Simulation summary

r2SCAN+rVV10 gives the WSi2(101) [I4/mmm]/SiSe2(110) [Ibam] interface a shortest interatomic distance across the interface of 2.59 Å and an interface dipole Δ of 1.24 eV. r2SCAN+rVV10 predicts that the AlF3(11-20) [R-3c]/Ca2SiO4(100) [Pnma] interface has a work of separation of 2.03 J/m^2, a shortest interatomic distance across the interface of 1.81 Å and an interface dipole Δ of 4.29 eV. r2SCAN meta-GGA gives tetragonal MnAl3 (I4/mmm, #139) an adhesion work on the Zn(0001) surface (r2SCAN meta-GGA) of 1.32 J/m^2. r2SCAN+rVV10 with HSE06 band edges gives Zr(10-10)/single-layer WSSe (S side down) (remark: the sheet didn't stay whole; this method failed a lab check: a barrier's change between two contacts, against spectra) an n-type barrier height of 0.742 eV and a p-type barrier height of 1.19 eV. r2SCAN+rVV10 with HSE06 band edges gives GeAsSe(001) [Pnna] on top of HfO2(100) [P4_2/nmc], coincidence cell 2 a VBO (GeAsSe − HfO2) of 0.879 eV and a CBO (GeAsSe − HfO2) of -3.15 eV. r2SCAN+rVV10 predicts that the La2SiO5(010) [P2_1/c]/Ca2AsI(10-14) [R-3m] interface has a work of separation of 0.765 J/m^2, a shortest interatomic distance across the interface of 2.13 Å and an interface dipole Δ of -0.500 eV. r2SCAN+rVV10 with HSE06 band edges gives Ag5SbS4(110) [Cmc2_1] on top of C(111) [Fd-3m], coincidence cell 2 a CBO (Ag5SbS4 − C) of -2.87 eV. r2SCAN+rVV10 with HSE06 band edges gives R-3m YOF(01-12) on I4/mmm Sr3Ti2O7(001), fit 2 a VBO (YOF − Sr3Ti2O7) of -1.48 eV and a CBO (YOF − Sr3Ti2O7) of 1.73 eV.